two-atom system of uncharged Li and Se in free space, lowest electronic state found, relative to the separate atoms / scalar-relativistic MP2 (remark: not checked against measurements) / pair potential V(r) at r = 0.1 Å 7175.7 eV / pair potential V(r) at r = 0.125 Å 4988.2 eV / pair potential V(r) at r = 0.15 Å 3616.1 eV / pair potential V(r) at r = 0.2 Å 2059.6 eV / pair potential V(r) at r = 0.25 Å 1277.7 eV / pair potential V(r) at r = 0.3 Å 852.3 eV
hydrolytic cleavage of the germanium–silicon bond of the SiGe model compound GeH2(OH)-SiH3 by H2O in an aqueous medium, 3 further explicit waters, in pure water, direct path with no adduct / DLPNO-CCSD(T)/CBS//B3LYP-D4 plus ωB97M-V/SMD solvation (remark: this method missed its lab check; in ωB97M-V/SMD it lies below a neighboring minimum, so is no barrier from that side) / ΔG‡ of TS2 (2 H transfers) measured from the separated reactants at 25 °C 161.6 kJ mol⁻¹